Relaxed structures from a DFT study of Ti on Ag's site at the 1/2⟨110⟩ edge dislocation in Ag (Fm-3m)

They can include metastable forms and reference structures, such as a clean host or a free molecule. Learned potentials proposed many of the starting structures, and made any amorphous part.

The defect in the dipole's cell (Ag743Ti), relaxed in PBEsol with the first 502 atoms held:
744
Lattice="44.7243 0 0 0.0742 28.0606 2.4825 0 0 9.93" pbc="T T T"
Ag 17.828 1.309 0.727
Ag 14.84 1.382 0.706
Ag 21.371 8.113 0.733
Ag 26.768 0.944 0.816
Ag 29.738 0.881 0.825
Ag 32.713 0.858 0.827
Ag 35.686 0.871 0.828
Ag 38.652 0.923 0.821
Ag 41.619 1.02 0.801
Ag 23.794 1.052 0.793
Ag 20.813 1.187 0.76
Ag 2.205 8.219 0.763
Ag 18.615 8.267 0.823
Ag 4.942 8.344 0.886
Ag 15.89 8.344 0.969
Ag 7.666 8.354 1.034
Ag 10.408 8.318 1.119
Ag 13.159 8.323 1.093
Ag 7.291 3.689 1.427
Ag 10.323 3.689 1.405
Ag 13.361 3.683 1.412
Ag 16.388 3.652 1.448
Ag 22.384 3.413 1.539
Ag 1.283 3.509 1.516
Ag 19.396 3.549 1.497
Ag 4.277 3.631 1.471
Ag 28.517 10.221 1.529
Ag 31.339 10.193 1.513
Ag 34.165 10.188 1.512
Ag 36.99 10.206 1.524
Ag 39.812 10.262 1.542
Ag 28.304 3.215 1.581
Ag 31.247 3.175 1.585
Ag 34.188 3.17 1.587
Ag 37.128 3.201 1.586
Ag 25.353 3.294 1.567
Ag 40.073 3.27 1.574
Ag 43.03 3.377 1.551
Ag 25.702 10.288 1.553
Ag 22.903 10.407 1.585
Ag 42.62 10.367 1.566
Ag 20.121 10.562 1.635
Ag 39.712 17.345 1.584
Ag 25.831 17.373 1.585
Ag 17.342 10.686 1.708
Ag 23.053 17.515 1.652
Ag 20.268 17.665 1.696
Ag 17.464 17.769 1.726
Ag 14.562 10.723 1.789
Ag 8.808 5.973 2.09
Ag 11.844 5.965 2.076
Ag 14.892 5.957 2.115
Ag 32.773 19.72 2.148
Ag 17.975 5.896 2.209
Ag 5.738 5.956 2.161
Ag 30.025 19.703 2.204
Ag 35.52 19.691 2.205
Ag 41.464 5.625 2.344
Ag 23.972 5.651 2.331
Ag 44.409 5.737 2.311
Ag 21.005 5.773 2.288
Ag 2.676 5.865 2.253
Ag 32.761 12.556 2.338
Ag 27.299 19.698 2.344
Ag 38.246 19.675 2.345
Ag 29.819 5.511 2.363
Ag 32.726 5.492 2.366
Ag 35.631 5.503 2.367
Ag 38.542 5.545 2.361
Ag 26.904 5.562 2.354
Ag 27.154 12.611 2.386
Ag 29.958 12.569 2.353
Ag 35.565 12.558 2.35
Ag 38.371 12.588 2.378
Ag 24.356 12.707 2.422
Ag 41.173 12.672 2.41
Ag 21.567 12.853 2.458
Ag 18.78 12.996 2.5
Ag 24.57 19.807 2.48
Ag 40.269 26.726 2.541
Ag 25.29 26.754 2.535
Ag 22.306 26.885 2.501
Ag 19.326 27.015 2.471
Ag 16.354 27.112 2.452
Ag 15.985 13.076 2.55
Ag 21.801 19.961 2.551
Ag 18.983 20.08 2.573
Ag 31.277 26.631 2.572
Ag 34.289 26.625 2.573
Ag 37.287 26.649 2.564
Ag 28.276 26.666 2.561
Ag 19.32 1.252 3.226
Ag 13.339 1.399 3.183
Ag 16.335 1.353 3.197
Ag 31.307 7.837 3.17
Ag 34.17 7.833 3.171
Ag 25.595 7.933 3.179
Ag 28.447 7.867 3.174
Ag 37.033 7.854 3.174
Ag 39.893 7.911 3.177
Ag 22.768 8.042 3.195
Ag 42.737 8.008 3.181
Ag 0.821 8.142 3.21
Ag 28.582 14.949 3.192
Ag 31.373 14.935 3.154
Ag 34.161 14.929 3.153
Ag 36.953 14.933 3.188
Ag 25.787 15.014 3.243
Ag 39.749 14.986 3.238
Ag 28.253 0.907 3.305
Ag 31.225 0.865 3.309
Ag 34.2 0.86 3.31
Ag 37.169 0.891 3.308
Ag 25.282 0.993 3.289
Ag 40.134 0.966 3.295
Ag 22.304 1.118 3.26
Ag 43.105 1.082 3.269
Ag 19.987 8.192 3.252
Ag 3.578 8.291 3.299
Ag 22.998 15.146 3.287
Ag 20.211 15.298 3.324
Ag 17.251 8.322 3.375
Ag 6.304 8.363 3.445
Ag 17.415 15.407 3.36
Ag 20.63 22.358 3.43
Ag 17.692 22.455 3.404
Ag 14.527 8.338 3.522
Ag 23.609 22.231 3.481
Ag 9.034 8.334 3.572
Ag 11.785 8.315 3.603
Ag 26.657 22.117 3.568
Ag 38.895 22.092 3.571
Ag 29.737 22.073 3.653
Ag 32.779 22.068 3.678
Ag 35.819 22.06 3.653
Ag 5.781 3.67 3.93
Ag 8.806 3.692 3.894
Ag 11.843 3.686 3.887
Ag 14.876 3.675 3.91
Ag 32.771 17.316 3.92
Ag 35.542 17.3 3.949
Ag 23.871 3.349 4.037
Ag 41.549 3.32 4.047
Ag 44.516 3.442 4.017
Ag 20.892 3.481 4.002
Ag 2.778 3.575 3.977
Ag 17.894 3.609 3.955
Ag 27.108 10.249 4.022
Ag 29.928 10.204 4.002
Ag 32.752 10.188 3.993
Ag 35.578 10.193 3.999
Ag 38.402 10.228 4.015
Ag 24.3 10.341 4.05
Ag 41.218 10.309 4.035
Ag 27.222 17.332 4.026
Ag 30.001 17.311 3.951
Ag 38.321 17.31 4.025
Ag 26.83 3.249 4.058
Ag 29.776 3.19 4.066
Ag 32.718 3.168 4.068
Ag 35.658 3.181 4.069
Ag 38.599 3.23 4.064
Ag 44.016 10.436 4.065
Ag 21.511 10.482 4.09
Ag 24.442 17.438 4.104
Ag 18.733 10.634 4.151
Ag 15.952 10.715 4.233
Ag 21.663 17.594 4.159
Ag 18.868 17.723 4.195
Ag 22.225 24.591 4.223
Ag 19.252 24.716 4.192
Ag 13.175 10.72 4.3
Ag 31.262 24.349 4.346
Ag 34.299 24.343 4.347
Ag 28.23 24.369 4.316
Ag 37.328 24.352 4.319
Ag 25.218 24.456 4.268
Ag 16.433 5.937 4.64
Ag 7.278 5.972 4.6
Ag 10.327 5.968 4.559
Ag 13.363 5.963 4.571
Ag 31.397 19.716 4.645
Ag 34.149 19.71 4.645
Ag 19.499 5.839 4.736
Ag 4.199 5.92 4.693
Ag 28.363 5.532 4.842
Ag 31.273 5.498 4.847
Ag 34.178 5.494 4.849
Ag 37.086 5.52 4.848
Ag 25.441 5.602 4.827
Ag 40.001 5.581 4.837
Ag 22.495 5.708 4.795
Ag 42.932 5.678 4.812
Ag 1.173 5.801 4.769
Ag 31.359 12.56 4.825
Ag 34.163 12.555 4.823
Ag 36.968 12.568 4.845
Ag 28.661 19.69 4.751
Ag 36.885 19.673 4.752
Ag 28.556 12.584 4.85
Ag 39.773 12.623 4.877
Ag 25.754 12.651 4.886
Ag 22.96 12.776 4.922
Ag 25.937 19.738 4.901
Ag 17.839 27.069 4.942
Ag 20.174 12.93 4.96
Ag 17.383 13.045 5.007
Ag 23.192 19.886 5.006
Ag 20.397 20.026 5.048
Ag 26.782 26.703 5.033
Ag 38.779 26.68 5.037
Ag 23.798 26.817 5.001
Ag 20.815 26.952 4.968
Ag 29.774 26.643 5.051
Ag 32.783 26.625 5.056
Ag 35.791 26.632 5.053
Ag 32.767 14.932 5.63
Ag 35.556 14.927 5.65
Ag 20.813 1.187 5.725
Ag 17.828 1.309 5.692
Ag 14.84 1.382 5.671
Ag 29.877 7.848 5.654
Ag 32.739 7.832 5.652
Ag 35.602 7.84 5.655
Ag 27.019 7.895 5.659
Ag 38.464 7.878 5.658
Ag 24.177 7.982 5.667
Ag 41.318 7.954 5.66
Ag 21.371 8.113 5.698
Ag 44.147 8.07 5.673
Ag 2.206 8.219 5.728
Ag 29.979 14.938 5.652
Ag 38.352 14.95 5.695
Ag 27.184 14.973 5.7
Ag 24.391 15.073 5.749
Ag 26.768 0.944 5.781
Ag 29.738 0.881 5.79
Ag 32.713 0.858 5.792
Ag 35.686 0.87 5.793
Ag 38.651 0.923 5.786
Ag 41.619 1.02 5.766
Ag 23.794 1.052 5.758
Ag 18.615 8.267 5.788
Ag 21.605 15.224 5.789
Ag 18.814 15.36 5.824
Ag 4.942 8.344 5.851
Ag 15.89 8.344 5.934
Ag 22.113 22.297 5.934
Ag 19.157 22.411 5.897
Ag 7.666 8.354 5.999
Ag 25.123 22.168 6.002
Ag 10.408 8.318 6.084
Ag 13.159 8.323 6.058
Ag 28.201 22.086 6.099
Ag 37.353 22.067 6.1
Ag 31.261 22.07 6.155
Ag 34.295 22.064 6.155
Ag 4.277 3.631 6.436
Ag 7.291 3.689 6.392
Ag 10.324 3.689 6.37
Ag 13.361 3.683 6.378
Ag 16.388 3.652 6.413
Ag 31.386 17.315 6.411
Ag 34.156 17.31 6.41
Ag 28.304 3.215 6.546
Ag 25.353 3.294 6.532
Ag 40.073 3.27 6.54
Ag 22.384 3.413 6.504
Ag 43.03 3.377 6.516
Ag 1.283 3.509 6.481
Ag 19.396 3.549 6.462
Ag 28.517 10.221 6.494
Ag 31.34 10.193 6.478
Ag 34.165 10.188 6.477
Ag 36.99 10.206 6.489
Ag 25.702 10.289 6.518
Ag 39.812 10.262 6.507
Ag 42.62 10.367 6.531
Ag 28.612 17.314 6.467
Ag 36.931 17.296 6.466
Ag 39.712 17.345 6.549
Ag 25.831 17.373 6.55
Ag 31.247 3.175 6.55
Ag 34.188 3.17 6.552
Ag 37.128 3.201 6.55
Ag 22.903 10.407 6.55
Ag 20.121 10.562 6.6
Ag 23.053 17.515 6.617
Ag 17.343 10.687 6.673
Ag 20.268 17.665 6.661
Ag 17.464 17.769 6.691
Ag 23.719 24.522 6.727
Ag 20.736 24.657 6.689
Ag 17.773 24.765 6.664
Ag 14.563 10.723 6.754
Ag 32.781 24.347 6.833
Ag 35.816 24.342 6.819
Ag 26.722 24.403 6.775
Ag 29.744 24.354 6.817
Ag 38.835 24.379 6.779
Ag 11.843 5.965 7.041
Ag 5.738 5.956 7.126
Ag 8.807 5.973 7.055
Ag 14.893 5.957 7.08
Ag 32.773 19.72 7.113
Ag 2.676 5.865 7.218
Ag 17.974 5.896 7.174
Ag 30.026 19.703 7.169
Ag 35.52 19.691 7.17
Ag 29.819 5.511 7.328
Ag 32.726 5.492 7.331
Ag 35.631 5.503 7.332
Ag 38.542 5.546 7.326
Ag 26.904 5.562 7.319
Ag 41.464 5.625 7.309
Ag 23.972 5.651 7.296
Ag 44.409 5.737 7.276
Ag 21.005 5.773 7.252
Ag 29.958 12.569 7.318
Ag 32.761 12.556 7.303
Ag 35.565 12.558 7.314
Ag 38.371 12.589 7.343
Ag 27.299 19.698 7.309
Ag 38.246 19.675 7.31
Ag 27.154 12.611 7.351
Ag 24.356 12.707 7.386
Ag 41.173 12.673 7.375
Ag 21.567 12.853 7.423
Ag 24.57 19.807 7.445
Ag 19.326 27.015 7.436
Ag 16.354 27.112 7.416
Ag 18.78 12.996 7.465
Ag 15.985 13.076 7.515
Ag 21.801 19.961 7.516
Ag 18.983 20.08 7.538
Ag 31.277 26.631 7.537
Ag 34.289 26.625 7.538
Ag 37.287 26.649 7.529
Ag 28.276 26.666 7.526
Ag 40.269 26.726 7.506
Ag 25.29 26.754 7.5
Ag 22.306 26.885 7.466
Ag 13.339 1.398 8.148
Ag 31.307 7.837 8.135
Ag 34.17 7.833 8.136
Ag 25.595 7.933 8.144
Ag 28.447 7.867 8.139
Ag 37.033 7.854 8.139
Ag 39.893 7.911 8.141
Ag 42.737 8.008 8.146
Ag 31.374 14.934 8.119
Ag 34.161 14.929 8.118
Ag 22.304 1.118 8.225
Ag 43.105 1.082 8.234
Ag 19.32 1.252 8.191
Ag 16.335 1.353 8.162
Ag 22.768 8.043 8.16
Ag 0.821 8.142 8.175
Ag 19.987 8.192 8.217
Ag 28.582 14.949 8.157
Ag 36.954 14.932 8.153
Ag 25.787 15.014 8.208
Ag 39.749 14.986 8.203
Ag 28.253 0.907 8.27
Ag 31.225 0.865 8.274
Ag 34.2 0.86 8.275
Ag 37.169 0.891 8.273
Ag 25.282 0.993 8.254
Ag 40.134 0.966 8.26
Ag 3.578 8.291 8.264
Ag 17.251 8.322 8.34
Ag 22.998 15.146 8.252
Ag 20.211 15.298 8.289
Ag 17.414 15.407 8.325
Ag 6.304 8.363 8.41
Ag 23.609 22.231 8.445
Ag 20.63 22.358 8.395
Ag 17.692 22.455 8.369
Ag 9.034 8.333 8.537
Ag 14.527 8.338 8.487
Ag 26.657 22.117 8.533
Ag 38.895 22.092 8.536
Ag 11.785 8.315 8.568
Ag 29.736 22.073 8.618
Ag 32.778 22.068 8.644
Ag 35.819 22.06 8.618
Ag 2.778 3.575 8.942
Ag 17.894 3.609 8.92
Ag 5.782 3.67 8.895
Ag 8.805 3.692 8.86
Ag 11.843 3.686 8.852
Ag 14.877 3.675 8.874
Ag 30 17.311 8.915
Ag 32.771 17.316 8.884
Ag 35.542 17.3 8.913
Ag 26.83 3.249 9.023
Ag 29.776 3.19 9.031
Ag 32.718 3.168 9.033
Ag 35.658 3.181 9.034
Ag 38.599 3.23 9.029
Ag 23.871 3.349 9.002
Ag 41.55 3.319 9.012
Ag 44.516 3.442 8.982
Ag 20.893 3.481 8.967
Ag 27.108 10.249 8.987
Ag 29.928 10.204 8.967
Ag 32.752 10.188 8.958
Ag 35.578 10.193 8.964
Ag 38.402 10.228 8.98
Ag 24.3 10.341 9.015
Ag 41.218 10.309 9
Ag 44.016 10.436 9.03
Ag 27.222 17.332 8.99
Ag 38.321 17.309 8.989
Ag 21.51 10.483 9.055
Ag 18.732 10.634 9.116
Ag 24.442 17.438 9.068
Ag 21.663 17.594 9.123
Ag 15.952 10.715 9.198
Ag 18.868 17.723 9.159
Ag 25.218 24.456 9.233
Ag 22.225 24.591 9.188
Ag 19.252 24.716 9.157
Ag 13.175 10.721 9.265
Ag 31.262 24.349 9.311
Ag 34.3 24.343 9.312
Ag 28.231 24.369 9.281
Ag 37.328 24.352 9.284
Ag 10.328 5.968 9.524
Ag 13.363 5.963 9.535
Ag 16.434 5.937 9.606
Ag 7.278 5.973 9.566
Ag 31.397 19.716 9.609
Ag 34.149 19.71 9.609
Ag 1.173 5.801 9.734
Ag 19.5 5.839 9.701
Ag 4.199 5.92 9.658
Ag 28.661 19.69 9.715
Ag 36.885 19.673 9.716
Ag 28.363 5.532 9.807
Ag 31.273 5.498 9.812
Ag 34.178 5.494 9.814
Ag 37.086 5.52 9.813
Ag 25.441 5.602 9.792
Ag 40.001 5.581 9.802
Ag 22.495 5.708 9.76
Ag 42.932 5.678 9.777
Ag 28.556 12.584 9.816
Ag 31.36 12.56 9.79
Ag 34.163 12.555 9.788
Ag 36.968 12.568 9.81
Ag 39.773 12.623 9.842
Ag 25.754 12.651 9.851
Ag 22.961 12.776 9.887
Ag 20.174 12.93 9.925
Ag 25.937 19.739 9.865
Ag 20.815 26.952 9.932
Ag 17.839 27.069 9.906
Ag 17.383 13.045 9.972
Ag 23.192 19.886 9.97
Ag 20.397 20.026 10.012
Ag 29.774 26.643 10.015
Ag 32.783 26.625 10.02
Ag 35.791 26.632 10.017
Ag 26.782 26.703 9.997
Ag 38.779 26.68 10.001
Ag 23.798 26.817 9.965
Ag 29.877 7.848 10.619
Ag 32.739 7.832 10.617
Ag 35.602 7.84 10.62
Ag 27.019 7.895 10.624
Ag 38.464 7.878 10.623
Ag 24.177 7.982 10.632
Ag 41.318 7.954 10.625
Ag 44.147 8.07 10.638
Ag 29.979 14.938 10.616
Ag 32.767 14.932 10.595
Ag 35.557 14.928 10.613
Ag 38.352 14.95 10.66
Ag 27.184 14.973 10.664
Ag 24.391 15.073 10.713
Ag 21.605 15.224 10.753
Ag 18.814 15.36 10.788
Ag 22.113 22.297 10.898
Ag 19.158 22.411 10.861
Ag 25.123 22.168 10.966
Ag 28.2 22.085 11.064
Ag 31.261 22.07 11.119
Ag 34.295 22.064 11.119
Ag 37.354 22.067 11.065
Ag 28.612 17.314 11.432
Ag 31.387 17.315 11.375
Ag 34.156 17.31 11.374
Ag 36.93 17.296 11.43
Ag 17.773 24.765 11.628
Ag 26.722 24.403 11.739
Ag 38.835 24.379 11.743
Ag 23.719 24.522 11.691
Ag 20.736 24.657 11.653
Ag 32.781 24.346 11.797
Ag 35.816 24.342 11.783
Ag 29.744 24.354 11.781
Ag 2.853 1.277 0.739
Ag 5.831 1.372 0.711
Ag 8.821 1.406 0.7
Ag 11.836 1.409 0.7
Ag 44.593 1.151 0.773
Ag 0.684 10.512 1.604
Ag 3.463 10.661 1.666
Ag 6.243 10.734 1.748
Ag 42.489 17.479 1.653
Ag 0.551 17.632 1.697
Ag 3.352 17.747 1.723
Ag 6.17 17.832 1.73
Ag 14.646 17.823 1.748
Ag 9.019 10.732 1.816
Ag 11.79 10.717 1.832
Ag 8.998 17.842 1.756
Ag 11.821 17.844 1.76
Ag 43.965 12.809 2.443
Ag 7.436 27.149 2.446
Ag 10.411 27.181 2.446
Ag 13.382 27.161 2.446
Ag 2.026 12.959 2.48
Ag 4.818 13.07 2.526
Ag 40.978 19.774 2.482
Ag 43.251 26.847 2.509
Ag 1.5 26.985 2.48
Ag 4.474 27.085 2.457
Ag 7.613 13.108 2.575
Ag 10.404 13.103 2.604
Ag 13.191 13.099 2.594
Ag 43.748 19.926 2.558
Ag 1.841 20.053 2.568
Ag 4.698 20.141 2.567
Ag 7.54 20.189 2.569
Ag 10.411 20.203 2.577
Ag 13.273 20.192 2.586
Ag 16.133 20.155 2.579
Ag 1.36 1.217 3.239
Ag 4.341 1.33 3.209
Ag 7.324 1.394 3.189
Ag 10.328 1.411 3.181
Ag 42.54 15.107 3.281
Ag 0.603 15.262 3.317
Ag 3.396 15.386 3.35
Ag 6.198 15.454 3.385
Ag 9.003 15.478 3.408
Ag 11.806 15.478 3.414
Ag 14.611 15.459 3.394
Ag 0.197 22.325 3.434
Ag 3.137 22.429 3.406
Ag 6.052 22.503 3.396
Ag 8.958 22.534 3.389
Ag 11.866 22.54 3.389
Ag 14.774 22.514 3.391
Ag 41.942 22.197 3.484
Ag 2.074 10.59 4.115
Ag 41.101 17.404 4.104
Ag 4.852 10.709 4.187
Ag 43.881 17.557 4.16
Ag 1.95 17.696 4.195
Ag 4.762 17.792 4.21
Ag 7.582 17.838 4.228
Ag 10.407 17.847 4.243
Ag 13.234 17.836 4.238
Ag 16.056 17.801 4.221
Ag 43.329 24.555 4.23
Ag 1.578 24.683 4.196
Ag 4.53 24.781 4.179
Ag 7.472 24.842 4.171
Ag 16.297 24.805 4.174
Ag 10.411 24.864 4.167
Ag 13.352 24.853 4.17
Ag 7.633 10.738 4.268
Ag 10.405 10.72 4.314
Ag 40.338 24.427 4.272
Ag 42.57 12.735 4.908
Ag 0.634 12.888 4.943
Ag 39.61 19.711 4.902
Ag 2.989 27.041 4.949
Ag 5.954 27.131 4.929
Ag 14.869 27.143 4.929
Ag 8.922 27.171 4.927
Ag 11.894 27.171 4.928
Ag 3.421 13.021 4.985
Ag 6.216 13.09 5.036
Ag 42.356 19.851 5.01
Ag 41.759 26.784 5.007
Ag 44.741 26.914 4.976
Ag 9.009 13.106 5.076
Ag 11.797 13.103 5.086
Ag 14.588 13.091 5.057
Ag 0.429 19.993 5.052
Ag 3.257 20.101 5.06
Ag 17.56 20.122 5.059
Ag 6.118 20.168 5.062
Ag 8.985 20.198 5.065
Ag 11.839 20.2 5.067
Ag 14.704 20.178 5.064
Ag 44.594 1.149 5.737
Ag 2.853 1.276 5.706
Ag 5.831 1.369 5.679
Ag 8.822 1.405 5.666
Ag 11.835 1.407 5.664
Ag 41.146 15.039 5.743
Ag 43.933 15.183 5.782
Ag 1.998 15.329 5.818
Ag 4.796 15.431 5.846
Ag 16.013 15.439 5.86
Ag 7.601 15.474 5.877
Ag 10.405 15.48 5.898
Ag 13.209 15.47 5.888
Ag 43.439 22.262 5.939
Ag 1.671 22.38 5.9
Ag 4.597 22.467 5.885
Ag 7.506 22.519 5.877
Ag 10.411 22.54 5.87
Ag 13.319 22.531 5.872
Ag 16.232 22.489 5.878
Ag 40.428 22.137 6.005
Ag 0.684 10.511 6.568
Ag 3.464 10.659 6.632
Ag 42.491 17.479 6.618
Ag 6.002 24.82 6.65
Ag 6.243 10.732 6.715
Ag 0.55 17.63 6.662
Ag 3.355 17.75 6.686
Ag 6.171 17.815 6.703
Ag 8.994 17.845 6.721
Ag 11.822 17.844 6.725
Ag 14.646 17.823 6.714
Ag 41.836 24.488 6.732
Ag 0.096 24.62 6.694
Ag 3.056 24.738 6.669
Ag 14.825 24.833 6.653
Ag 8.941 24.859 6.651
Ag 11.88 24.861 6.651
Ag 9.019 10.73 6.781
Ag 11.791 10.716 6.796
Ag 43.965 12.81 7.407
Ag 2.024 12.955 7.445
Ag 40.978 19.775 7.448
Ag 1.503 26.982 7.445
Ag 4.474 27.085 7.421
Ag 7.436 27.15 7.411
Ag 10.408 27.176 7.41
Ag 13.382 27.162 7.41
Ag 4.819 13.07 7.49
Ag 7.613 13.109 7.54
Ag 43.748 19.926 7.518
Ag 1.84 20.051 7.548
Ag 13.272 20.192 7.546
Ag 16.133 20.155 7.545
Ag 43.251 26.848 7.473
Ag 10.406 13.098 7.568
Ag 13.192 13.1 7.559
Ag 4.696 20.138 7.554
Ag 7.539 20.185 7.557
Ag 10.411 20.201 7.557
Ag 10.326 1.409 8.145
Ag 1.362 1.214 8.202
Ag 4.341 1.329 8.174
Ag 7.324 1.393 8.153
Ag 42.541 15.108 8.247
Ag 0.602 15.26 8.283
Ag 3.394 15.382 8.312
Ag 6.198 15.46 8.347
Ag 9.005 15.474 8.371
Ag 11.807 15.477 8.38
Ag 14.61 15.46 8.359
Ag 41.943 22.198 8.448
Ag 0.199 22.324 8.399
Ag 3.132 22.431 8.372
Ag 6.053 22.486 8.37
Ag 8.962 22.537 8.354
Ag 11.864 22.539 8.354
Ag 14.774 22.514 8.356
Ag 2.074 10.59 9.081
Ag 41.103 17.405 9.069
Ag 43.883 17.558 9.127
Ag 4.533 24.777 9.142
Ag 7.47 24.837 9.134
Ag 16.298 24.804 9.14
Ag 10.412 24.865 9.134
Ag 13.353 24.853 9.132
Ag 4.853 10.71 9.153
Ag 7.633 10.739 9.234
Ag 1.953 17.696 9.157
Ag 4.766 17.802 9.18
Ag 7.577 17.849 9.198
Ag 10.405 17.847 9.206
Ag 13.232 17.837 9.205
Ag 16.054 17.801 9.185
Ag 40.337 24.427 9.238
Ag 43.328 24.556 9.193
Ag 1.577 24.684 9.164
Ag 10.405 10.721 9.28
Ag 42.57 12.735 9.874
Ag 0.633 12.886 9.908
Ag 3.422 13.025 9.95
Ag 39.606 19.71 9.867
Ag 44.739 26.916 9.94
Ag 2.992 27.036 9.914
Ag 5.955 27.125 9.896
Ag 14.87 27.142 9.894
Ag 8.919 27.165 9.892
Ag 11.896 27.173 9.892
Ag 6.216 13.096 9.999
Ag 9.008 13.11 10.041
Ag 14.588 13.092 10.022
Ag 42.35 19.851 9.974
Ag 0.416 19.994 10.017
Ag 3.276 20.101 10.024
Ag 17.564 20.122 10.024
Ti 6.118 20.165 10.026
Ag 8.965 20.198 10.03
Ag 11.852 20.2 10.032
Ag 14.709 20.178 10.029
Ag 41.759 26.784 9.972
Ag 11.798 13.101 10.052
Ag 41.146 15.038 10.707
Ag 43.933 15.183 10.749
Ag 1.997 15.329 10.78
Ag 4.797 15.434 10.812
Ag 16.014 15.439 10.824
Ag 7.599 15.478 10.843
Ag 4.605 22.457 10.842
Ag 7.499 22.509 10.837
Ag 10.409 22.54 10.837
Ag 13.317 22.53 10.836
Ag 16.23 22.489 10.843
Ag 10.406 15.479 10.86
Ag 13.21 15.47 10.856
Ag 43.44 22.261 10.902
Ag 1.673 22.381 10.867
Ag 40.429 22.137 10.969
Ag 3.053 24.741 11.635
Ag 6.002 24.814 11.618
Ag 14.823 24.833 11.618
Ag 8.944 24.863 11.618
Ag 11.881 24.863 11.615
Ag 41.837 24.487 11.697
Ag 0.094 24.622 11.659
